We ran DFT (r2SCAN) on corundum-type Ti2O3 (space group R-3c) and found that its average DOS within approximately ±0.4 eV of the Fermi level is 0.542 states/eV per atom.